DFT results

Compound; System; Method; Remark; Result
loss of one I atom from adsorbed AlI₃ to the Al/Ir-terminated IrAl(110) surface, leaving AlI₂* and I*; -; harmonic transition-state theory on rev-vdW-DF2; "this method missed its lab check on barriers; it probably has a faster way to split"; "200 °C forward rate constant, log10(k/s⁻¹) 12.1; 300 °C forward rate constant, log10(k/s⁻¹) 12.1; 400 °C forward rate constant, log10(k/s⁻¹) 12.1; log10 of the reverse reaction rate per site in s⁻¹ at unit coverages and 300 °C 11.7; base-10 logarithm of the reactive sticking coefficient at 300 °C 0.0"
splitting of a free CH₃CHF molecule into neutral CH₃CF and H fragments; parent molecule: 1-fluoroethyl radical; B2GP-PLYP-D3(BJ)//ωB97X-D3(BJ); not checked against measurements; dissociation energy at 0 K 3.80 eV
the gas-phase reaction NbF5 + H2 → NbHF4 + HF; -; PBE0-D3(BJ); "not checked against measurements; the saddle lies below the separated products"; "enthalpy of activation, ΔH‡, at T = 298 K for a single step, with separated reactants as the zero of enthalpy 139.8 kJ/mol; single-step activation entropy from isolated reactants at T = 298 K, p = 1 bar -109 J/(mol K)"
gas-phase reaction SiH2I2 → SiI2 + H2; -; r2SCAN+rVV10//PBE0-D3(BJ); the same calculation in ωB97M-V missed its lab check on main-group barriers; ΔH‡(298 K), single step 246.3 kJ/mol